| Crystal | Symmetry | Method | Remark | ΔHf [eV/atom] | measured |
|---|---|---|---|---|---|
| rhombohedral ScTiLa2O6 | R-3 | SevenNet-0 (machine-learned potential) | - | -3.38 | - |
| alpha-quartz silica | - | GGA-PBE | - | -2.71 | formation enthalpy -914.4 kJ/mol (quartz, 298 K) |
| cubic PbBaSO6 | F-43m | GGA-PBEsol | - | -1.15 | - |
| MnFe2Co2 | Fmmm | MACE-MPA-0 (machine-learned potential) | doubtful: it relaxed to a cell whose proportions differ from the given one's by over 8% | 0.04 | - |